crystal & symmetry & system & theory & remark & result \\
\hline
PdTiSi & #189 & - & PBEsol & - & mean density of states in a window of roughly ±0.4 eV centred on EF 0.629 states/eV per atom \\
CuPt4 & #87 & - & v2-sregTM & - & mean density of states in a window of roughly ±0.4 eV centred on EF 1.087 states/eV per atom \\
RuAlO4 & P21/c & - & r²SCAN+D3(BJ)-ATM & - & mean density of states in a window of roughly ±0.4 eV centred on EF 0.253 states/eV per atom; spin polarization near EF 31.67 %; maximum atom-resolved spin moment 1.629 Bohr magnetons \\
ZnAgSc2 & #123 & - & PBEsol & - & mean density of states in a window of roughly ±0.4 eV centred on EF 0.882 states/eV per atom \\
RuZr3Hf3S & #1 & - & PBEsol+SOC & - & mean density of states in a window of roughly ±0.4 eV centred on EF 0.715 states/eV per atom \\
Al2VHf & #123 & neutral interstitial C atom, simulation box of 32 atoms & r²SCAN & - & mean density of states in a window of roughly ±0.4 eV centred on EF 0.652 states/eV per atom \\
La2YGaN & P4/mmm & neutral Y interstitial, 30-atom cell & r²SCAN & - & mean density of states in a window of roughly ±0.4 eV centred on EF 0.509 states/eV per atom \\
Nb2C & Pnma & Bi substituting for Nb (site 2 of 2), 1 in 16 & r²SCAN & - & mean density of states in a window of roughly ±0.4 eV centred on EF 0.387 states/eV per atom \\
WC-type RuB & - & Zn substituting for Ru, 5.56% Zn-doped & r²SCAN & - & mean density of states in a window of roughly ±0.4 eV centred on EF 0.304 states/eV per atom \\
VNb4C2N3 & #38 & - & SCAN+rVV10 & - & mean density of states in a window of roughly ±0.4 eV centred on EF 0.494 states/eV per atom \\
Sn2ReMoS8 & #187 & Al substituting for Sn, 25% Al-doped & LDA & - & mean density of states in a window of roughly ±0.4 eV centred on EF 0.333 states/eV per atom \\
Hf2TaS2Se4 & P3m1 & - & r²SCAN+D3(BJ) & - & mean density of states in a window of roughly ±0.4 eV centred on EF 0.264 states/eV per atom \\
B1 ScSe & - & vanadium substituting for Sc, 1/16 substitution & HSE06 & - & mean density of states in a window of roughly ±0.4 eV centred on EF 0.421 states/eV per atom; spin polarization near EF -2.84 %; total magnetization of the cell 3.36 Bohr magnetons; maximum atom-resolved spin moment 2.663 Bohr magnetons \\
In3Cu8Hf & #1 & neutral Cu-on-In antisite (next to 12 Cu and 4 In), simulation box of 36 atoms & HSE06 & - & mean density of states in a window of roughly ±0.4 eV centred on EF 0.171 states/eV per atom \\
Sr2Au4Ga3Al & P-4m2 & - & rev-vdW-DF2 & - & mean density of states in a window of roughly ±0.4 eV centred on EF 0.441 states/eV per atom \\
YZr3C2S2 & P3m1 & P substituting for C (next to 6 Zr), 1 in 8 & HSEsol & - & mean density of states in a window of roughly ±0.4 eV centred on EF 0.247 states/eV per atom \\
PbMg4P2As2 & #123 & Si substituting for As (4-fold site), 1/8 substitution & PBEsol & - & mean density of states in a window of roughly ±0.4 eV centred on EF 0.453 states/eV per atom \\
Cu4Rh2La & #139 & neutral missing La atom, simulation box of 28 atoms & r²SCAN+SOC & - & mean density of states in a window of roughly ±0.4 eV centred on EF 0.744 states/eV per atom \\
Y2Ir4Ge3Si & P-4m2 & neutral Y vacancy, 40-atom cell & HSE06 & - & mean density of states in a window of roughly ±0.4 eV centred on EF 0.415 states/eV per atom \\
In2AgSc3 & #164 & Au substituting for Ag, 1/6 substitution & MS-PBEl & - & mean density of states in a window of roughly ±0.4 eV centred on EF 0.736 states/eV per atom \\
PtY2 & #62 & Al substituting for Pt, 1/8 substitution & LDA & - & mean density of states in a window of roughly ±0.4 eV centred on EF 0.956 states/eV per atom \\
RuO2 & #12 & - & BEEF-vdW & - & mean density of states in a window of roughly ±0.4 eV centred on EF 0.665 states/eV per atom \\
AgRhTe4 & #10 & neutral missing Te atom (3-fold site), simulation box of 24 atoms & LDA & - & mean density of states in a window of roughly ±0.4 eV centred on EF 0.445 states/eV per atom \\
MoWTa2S8 & #156 & - & r²SCAN+rVV10 & doubtful: the cell's symmetry or starting geometry may have kept it from a lower structure & mean density of states in a window of roughly ±0.4 eV centred on EF 0.318 states/eV per atom \\